Formula, Symmetry, Case, Method, Remark, Result
tetragonal Pt4RuW5 (101), P4/mmm, 10.8-Å-thick slab, DFT (PBEsol), -, work function 5.0 eV
trigonal Cu2Pt, P-3m1, -, rVV10, doubtful: it includes the strain energy of another functional's geometry, energy of formation 0.0 eV per atom
orthorhombic HfO8TiW2, Imm2, -, BEEF-vdW, -, density of states within about 0.4 eV of the Fermi level 0.423 states/eV per atom
LaRhP, I41md, "(110) surface, 4.3 Å film", MS-PBEl, doubtful: it includes the strain energy of another functional's geometry, surface energy 1.0 J/m²
monoclinic HNa2PZn, P21/m, -, PET-MAD-S 1.6 (machine-learned potential), -, lowest optical phonon at the zone centre (negative if imaginary) 101.0 cm⁻¹
trigonal Ba3Cu2Mg2Sb4, P-3m1, "Rb-on-Ba substitution (RbBa) (12-fold site), 1 out of 12", DFT (PBEsol), -, theoretical gap between filled and empty levels 0.000 eV
rhombohedral Al3Co3Si, R-3m, "Bi-on-Si substitution (BiSi), 1 out of 4", HSEsol, -, density of states within about 0.4 eV of the Fermi level 0.254 states/eV per atom; spin polarisation near the Fermi level 17.54 %; largest spin moment on one atom 0.889 μB
rhombohedral GaN4Sc2Y, R3m, "neutral antisite Y on the Sc sublattice (YSc) (site 3 of 4), 48-atom host supercell, chemical potentials taken from the elemental phases", hybrid DFT (HSE06), -, defect formation energy 0.6 eV
rhombohedral As2K4Pd (0001), R-3m, 9.2-Å-thick slab, PET-OMAD-S (machine-learned potential), -, surface energy 0.2 J/m²
orthorhombic AsCdPSi, I212121, -, PET-OMAD-S (machine-learned potential), -, energy of formation -0.1 eV per atom
cubic Ge6Ru7Zr4, Im-3m, "Si-on-Ge substitution (SiGe), 1 out of 12", hybrid DFT (HSE06), -, density of states within about 0.4 eV of the Fermi level 0.208 states/eV per atom
TaV5W4, P4/mmm, "(101) surface, 9.0 Å film", hybrid DFT (HSE06), -, density of states within about 0.2 eV of the Fermi level 0.631 states/eV per atom
Hf2ScZn9, -, "thin (100)-oriented layer, thickness: approx. 8 Å, indexing: ordered cell, substitution: Ag for outermost Zn", hybrid DFT (HSE06), -, density of states within about 0.2 eV of the Fermi level 0.532 states/eV per atom
tetragonal Au4Ga3InSr2, P-4m2, "neutral missing Ga atom (VGa) (4-fold site), 30-atom simulation cell", hybrid DFT (HSE06), -, density of states within about 0.4 eV of the Fermi level 0.393 states/eV per atom
orthorhombic FrRbSb3, Fmmm, "neutral antisite Rb on the Fr sublattice (RbFr), 30-atom host supercell, chemical potentials taken from the elemental phases", hybrid DFT (HSE06), -, defect formation energy 0.0 eV
tetragonal AlGaSb2 (110), I-42d, 8.7-Å-thick slab, hybrid DFT (HSE06), -, surface energy 0.6 J/m²
tetragonal La4Se3Sn (100), I4/mmm, 6.1-Å-thick slab, DFT (PBEsol), -, work function 3.0 eV
rhombohedral Al4CuNi2 (11-20), R3m, 5.5-Å-thick slab, DFT (r2SCAN), "doubtful: the k-mesh, or the interpolation on it, may be too coarse", density of states within about 0.2 eV of the Fermi level 0.567 states/eV per atom
ZnGa3Al12, P4/mmm, "Cd substituting for Al (site 3 of 5), 1 in 24", hybrid DFT (HSE06), -, substitution energy 0.5 eV
Y2CuTe, P21/m, "Li substituting for Cu, 1 in 8", hybrid DFT (HSE06), doubtful: it includes the strain energy of another functional's geometry, substitution energy 0.7 eV
tetragonal Al2Co3W (101), P4/mmm, 7.9-Å-thick slab, PET-OMat-S (machine-learned potential), -, surface energy 2.7 J/m²
YNi6Ge6, P6/mmm, -, r2SCAN+rVV10, doubtful: it includes the strain energy of another functional's geometry, energy of formation -0.4 eV per atom
Mg2Ga2AlVS6Se2, Cm, -, DFT (PBEsol), -, net moment 0.1 μB per atom
hexagonal CuSbYb (11-20), P63mc, 8.9-Å-thick slab, DFT (PBEsol), -, surface energy 1.1 J/m²